Calculated properties

According to optB88-vdW, SnTi3C2Ge2 in Pmm2 (remark: doubtful: it includes the strain energy of another functional's geometry) has a formation energy per atom of 0.12 eV per atom. According to DFT-PBEsol, Ag$_3$Ga$_2$Sr in #191 (on the lattice of SrPt3Ga2) has an average DOS within approximately ±0.2 eV of the Fermi level of 0.510 states/eV per atom, an unscreened plasma energy averaged over polarisation directions of 5.699 eV, an ω$_p$ ∥ c of 7.237 eV, a product of resistivity and electron mean free path, averaged over directions of 11.90 10⁻¹⁶ Ω m², an in-plane ρ$_0$ × λ (⊥ c) of 13.42 10⁻¹⁶ Ω m² and a ρ × λ parallel to the c axis of 9.707 10⁻¹⁶ Ω m². At the PET-OMAD-S (machine-learned potential) level, MoSi$_6$W$_2$ in #69 (remark: without LO-TO splitting) shows a highest-frequency Γ mode without LO–TO splitting of 422 cm⁻¹. At the DFT-PBEsol level, AlZnZr$_2$ in #65 shows a formation energy per atom of -0.37 eV per atom. According to PET-OMAD-S (machine-learned potential), ScGa4AlN6 in P3m1 has an arithmetic mean of the Voigt and Reuss shear moduli of 79.33 GPa, an E$_{VRH}$ of 206.4 GPa, a C$_{11}$ of 312.6 GPa, a C$_{12}$ of 113.4 GPa, a C$_{13}$ of 88.61 GPa and a C$_{33}$ of 351.9 GPa. According to DFT-r2SCAN, As$_5$BGa$_4$ in #160 has a formation energy per atom of -0.26 eV per atom. According to PET-MAD-S 1.6 (machine-learned potential), BaMgSr in #74 has a bulk modulus of 12 GPa. According to DFT-HSE06, ordered In$_{0.25}$Ga$_{0.75}$P$_{0.5}$As$_{0.5}$ in #156 has a length of lattice vector a of 4.006 Å, a c of 13.22 Å, a ρ of 4.843 g cm⁻³, a mean NN distance of 2.422 Å, a shortest In nearest-neighbour distance of 2.500 Å and a maximum first-shell bond length around indium of 2.637 Å.